DFT results

Calculations on AlAu on amorphous Al2O3 with r²SCAN with HSE06 band edges (remark: a learned potential made the glass; doubtful) yield a hole injection barrier of 4.32 eV.

With r²SCAN with HSE06 band edges, we obtain for Sr3Pd on top of a-HfO2 (remark: a learned potential made the glass; doubtful) a hole injection barrier of 4.60 eV.

With r²SCAN with hybrid band edges, we obtain for the interface between a-Ga0.8Si0.2O1.6 and gallium nitride (remark: a learned potential made the glass) a valence band offset (hole barrier) of 1.42 eV.

Calculations on the interface between a-Y0.6Al0.4O1.29N0.14 and gallium nitride with r²SCAN with hybrid band edges (remark: a learned potential made the glass) yield a valence band offset (hole barrier) of 0.212 eV.

Calculations on Fd-3m NdMg2(111) on top of R-3m bismuth selenide (0001) with r²SCAN+rVV10 with HSE06 band edges (remark: this method failed a lab check: a barrier's change between two metals on one substrate; 4f levels left out) yield a hole injection barrier of 0.730 eV.

Calculations on amorphous Nb2Ti2O9 on 4H-SiC with r²SCAN with hybrid band edges (remark: a learned potential made the glass) yield a valence band offset (hole barrier) of 2.16 eV.

With r²SCAN with hybrid band edges, we obtain for the interface between a-Al0.9Lu0.1O1.5 and gallium nitride (remark: a learned potential made the glass) a valence band offset (hole barrier) of 1.30 eV.

With r²SCAN+rVV10 with HSE06 band edges, we obtain for R-3m PtCoO2(0001) on R-3m Bi2Se3(0001) (remark: this method failed a lab check: a barrier's change between two metals on one substrate) a hole injection barrier of 1.07 eV.

Calculations on R-3m PdCoO2(01-15) on top of R-3m bismuth selenide (0001) with r²SCAN+rVV10 with HSE06 band edges (remark: this method failed a lab check: a barrier's change between two metals on one substrate) yield a hole injection barrier of 0.676 eV.

With r²SCAN with HSE06 band edges, we obtain for IrTa on top of a-HfSiO4 (remark: a learned potential made the glass; doubtful) a hole injection barrier of 4.65 eV.

Calculations on the monolayer lead iodide/copper(110) interface with r²SCAN+rVV10 with HSE06 band edges (remark: this method failed a lab check: a barrier's change between two contacts, against spectra) yield a hole injection barrier of 2.79 eV.

Calculations on Ga3Cu on top of a-ZrO2 with r²SCAN with HSE06 band edges (remark: a learned potential made the glass; doubtful) yield a hole injection barrier of 3.99 eV.

Calculations on CoMo on amorphous ZrO2 with r²SCAN with HSE06 band edges (remark: a learned potential made the glass; doubtful) yield a hole injection barrier of 3.79 eV.

Calculations on the interface between a-Ga0.7Sc0.3O1.5 and gallium nitride with r²SCAN with hybrid band edges (remark: a learned potential made the glass) yield a valence band offset (hole barrier) of 1.16 eV.

With r²SCAN with HSE06 band edges, we obtain for Bi3Co on amorphous HfSiO4 (remark: a learned potential made the glass; doubtful) a hole injection barrier of 4.46 eV.

Calculations on Hf3Lu on top of a-SiO2 with r²SCAN with HSE06 band edges (remark: a learned potential made the glass; doubtful) yield a hole injection barrier of 5.82 eV.

Calculations on amorphous Al0.5Dy0.5O1.29N0.14 on GaN with r²SCAN with hybrid band edges (remark: a learned potential made the glass; 4f levels left out) yield a valence band offset (hole barrier) of 0.415 eV.

With r²SCAN+rVV10 with HSE06 band edges, we obtain for Fm-3m Co2MnGe(100) on top of Pbca palladium diselenide (001) (remark: this method failed a lab check: a barrier's change between two metals on one substrate) a hole injection barrier of 0.319 eV.

Calculations on TaTi on top of a-Al2O3 with r²SCAN with HSE06 band edges (remark: a learned potential made the glass; doubtful) yield a hole injection barrier of 4.63 eV.

Calculations on Al3Be on top of a-HfO2 with r²SCAN with HSE06 band edges (remark: a learned potential made the glass; doubtful) yield a hole injection barrier of 4.48 eV.

Calculations on La3Ti on top of a-HfO2 with r²SCAN with HSE06 band edges (remark: a learned potential made the glass; doubtful) yield a hole injection barrier of 4.57 eV.

With r²SCAN with HSE06 band edges, we obtain for MgMo on amorphous Al2O3 (remark: a learned potential made the glass; doubtful) a hole injection barrier of 4.96 eV.

With r²SCAN with HSE06 band edges, we obtain for Pt3Sb on top of a-ZrO2 (remark: a learned potential made the glass; doubtful) a hole injection barrier of 3.15 eV.

Calculations on lead on top of a-SiO2 with r²SCAN with HSE06 band edges (remark: a learned potential made the glass; doubtful) yield a hole injection barrier of 5.42 eV.